* bulk solid phase of LaCl3 (P63/m), etch reaction LaCl3(s) + HI(g) → LaCl2I(g) + HCl(g): ωB97M-V//r2SCAN+rVV10 (remark: only r2SCAN+rVV10 has a lab check's verdict) overall reaction energy per atom removed 3.82 eV
* H adatom on clean RuO2(110), at an adsorbate coverage of 0.85 per square nanometre: vdW-DF2 d_min(H_ads-O_surf) 0.97 angstrom
* ZrO2 (polar orthorhombic, No. 29) doped with Gd and Nb on 12.5% and 12.5% of the cation sites respectively, cell and ions relaxed to zero stress, single Zr24Gd4Nb4O64 SQS cell, single-domain state, 1 along the long axis, 3 along P measured from the fluorite phase: GGA-PBEsol (remark: not checked against measurements) elastic stiffness C44 74 GPa, elastic stiffness C55 71 GPa, elastic stiffness C66 108 GPa
* the reaction BO* → B* + O* on Si-terminated tetragonal WSi2(112): rev-vdW-DF2 (remark: not checked against measurements; an adsorbed atom has sunk below the surface; the surface itself rearranges) energy of reaction with all species adsorbed separately 0.31 eV
* CH3CH(CH3)OH* → CH3C(CH3)OH* + H* on Ir(111) precovered with 11.6 F/nm², simulation cell of 1.03 nm² in the surface plane: RPBE//rev-vdW-DF2 (remark: the barrier may be too low, as DFT didn't follow the whole path; any barrier to entering the layer is left out) saddle-point energy with respect to the gaseous reactant -0.17 eV
* reaction Hacac* → acac* + H* on Al-terminated RuAl(100), Hacac: acetylacetone (enol), acac: acetylacetonate: harmonic transition-state theory on optB88-vdW//rev-vdW-DF2 (remark: the same calculation in rev-vdW-DF2 missed its lab check on barriers) log10 k_fwd (s⁻¹) at 200 °C 1.7, log10 k_fwd (s⁻¹) at 300 °C 3.7, log10 k_fwd (s⁻¹) at 400 °C 5.1, log10 of the reverse rate constant in s⁻¹ at 300 °C, per site at unit coverages 0.4, reactive sticking coefficient at 300 °C (log10) 0.0
* bare Co(0001), ordered monolayer of the thiol C2H6S (R-SH → RS* + ½ H2, R = ethyl), 3.81 molecules per nm², 1 per cell: optB88-vdW on rev-vdW-DF2 geometries (remark: this kind of calculation missed its lab check; such changes were mostly too negative; noisy by about 0.05 eV) overlayer-induced change in work function ΔW -1.82 eV
* amorphous mixed oxide of indium, gallium and zinc in the atomic proportions 2:1:3, O atom (bonded to 1 In and 3 Zn; 3.70 Å from the defect) at interstitial H (charge -1; as a hydroxyl; nearest metals Zn at 2.4 Å, Ga at 2.5 Å, In at 2.7 Å, In at 2.7 Å and In at 2.7 Å): LAK on r2SCAN geometries (remark: such values missed their lab check; a learned potential made the glass; metals trap two of the electrons, and in HSE06 such forms are almost never as stable as charge +1; includes a lasting rearrangement of the glass) C_Q (e²qQ/h) of ¹⁷O -2.88 MHz
* a shorted capacitor of monoclinic (P21/c) ZrO2 (001) between Ru(0001) electrodes, 8 cation planes thick, clamped to the polar phase's lattice, twofold axis a along the polar phase's long axis, hcp Ru strained to fit the film, abrupt single-domain model, at the narrower of its two interfaces: r2SCAN+rVV10 (remark: not checked against measurements; the electrode is strained by up to 5.5%) height of the first electrode layer above the film's outermost cations 2.80 angstrom, electrode rumpling (first atomic layer) 0.25 angstrom, total Bader charge in the interface-side half of the electrode slab 0.57 e/nm², mean Bader charge q_Bader of the film's outermost O -1.23 e, maximum O–cation rumpling at the film's termination (positive for O outward) 1.09 angstrom
* isolated neutral Hf–W atom pair, state: lowest found, energy reference: free atoms: scalar-relativistic r2SCAN (remark: not checked against measurements; lacks spin-orbit coupling, which matters here) interatomic potential energy U(r) at r = 1.8 Å 0.921 eV, interatomic potential energy U(r) at r = 2 Å -2.163 eV, interatomic potential energy U(r) at r = 2.2 Å -2.918 eV
* AlMe2(OiPr) adsorbed on bare InP(110), molecular adsorbate, areal density 0.68 nm⁻²: HSE06-D3//r2SCAN+rVV10 (remark: the same calculation in r2SCAN+rVV10 missed its lab check; counts from the monomer, though the vapour can be largely dimers) binding energy to the surface (negative if bound) -2.11 eV
* ZB GaAs, ruthenium in an interstitial position (Ru_i), ground-state structure at each charge state q: DD-r2SCAN principal value of the isotropic elastic dipole tensor, P, for q = 0 (positive = expansive) 4.5 eV